Calculated properties

According to HSE06 hybrid DFT, FePt$_{4}$Ni$_{3}$ (100) [#139] (3.8 Å film) has an electronic density of states near the Fermi level (within about 0.2 eV) of 0.492 states/eV per atom and a largest local magnetic moment (spin contribution) of 3.693 μB.